Compound; Symmetry; System; Theory; Result
Mn2AuC; R-3m; (11-20) surface, 5.8 Å film; DFT-HSE06; calculated E_gap 0.00 eV
ZrAu; P4/mmm; (101) surface plane, 9.8 Å thick layer; DFT-r2SCAN; "⟨dNN⟩ 2.944 Å; film thickness (nucleus to nucleus) 7.300 Å; shortest interatomic distance 2.916 Å"